Simulation summary

GGA-PBE gives AuIn2Sn2 [C2/c, No. 15] a shortest Sn–X distance (X in the first shell) of 2.869 Å and a longest Sn bond length in the first coordination shell of 3.129 Å.
GGA-PBE predicts that Hf2SnSiO8 [I-4m2] (-4.5% biaxial strain in the (110) plane) has a calculated bandgap of 4.05 eV.
rigid-ion Morse (force field) gives BaSrZr2O6 [Amm2, No. 38] (-1.5% (010) biaxial strain) (remark: doubtful) a V/N of 14.3 A^3/atom.
GGA-PBE predicts that CuIn4 [I4/mmm, No. 139] ([001] axis strained uniaxially by +2%) has an electronic DOS in a window of about ±0.2 eV centered on the Fermi energy of 0.415 states/eV per atom and a stress along the uniaxial loading direction (positive for tension) of 0.261 GPa.
PET-OMat-S (machine-learned potential) gives YAl2P [P6_222, No. 180] a V/N of 20.5 A^3/atom.
PET-OMat-S (machine-learned potential) predicts that Ni7Sn4 [P-6m2] has an E_form of -0.18 eV atom⁻¹.
r2SCAN0 predicts that Sc2InAlN4 [Pmmm, No. 47] (+1.5% (001) biaxial strain) has a calculated bandgap of 3.06 eV.
vdW-DF-cx predicts that MnFe2PtNi8 [P4mm] has a calculated bandgap of 0.00 eV.
MACE-MPA-0 (machine-learned potential) gives CoCu [P-6m2, No. 187] a G_Hill of 59.21 GPa, an isotropic Young's modulus in the Voigt–Reuss–Hill (VRH) scheme of 158.4 GPa, a c11 of 278.4 GPa, a c12 of 175.1 GPa, a c13 of 74.31 GPa and a c33 of 273.1 GPa.
rVV10 gives ZrMoS4 [P2/m, No. 10] an a of 5.829 Å, a cell length b of 3.473 Å, a unit-cell edge length c of 6.048 Å, a ρ of 4.279 g/cm³, an average nearest-neighbor distance ⟨d_NN⟩ of 2.494 Å and a conventional unit cell angle β of 90.22 °.
PW91 predicts that Li4PH [I4_1/a, No. 88] has a directionally averaged hole effective mass (harmonic mean) of 1.297 m_0.
MACE-MPA-0 (machine-learned potential) predicts that titanium disilicide [Fm-3m, No. 225] (remark: doubtful: the cell is unstable against strain in DFT) has a c11 of -16.85 GPa, a c12 of 104.6 GPa and a c44 of -113.9 GPa.
SevenNet-l3i5 (machine-learned potential) gives Sn2Si3C2Ge3 [R3m] (remark: doubtful: it relaxed to a cell whose proportions differ from the given one's by over 8%) a bulk modulus K of 65 GPa.
HSE06@PBE predicts that Ge5Si3 [P3m1, No. 156] (+1.5% biaxial strain in (0001), no Poisson relaxation) has a calculated direct gap E_g,dir of 0.707 eV.
MACE-MPA-0+D3(BJ) (machine-learned potential) predicts that Cu3NbO4 [P-43m, No. 215] (remark: without LO-TO splitting) has a top zone-centre optical mode of 690 cm-1.
CHGNet 0.3.0 (machine-learned potential) gives hafnium orthosilicate [Cmmm, No. 65] (lattice parameters set to GeSiO4 values) a wavenumber of the lowest-lying optical phonon at the Brillouin zone centre (negative if imaginary) of -137.7 cm-1.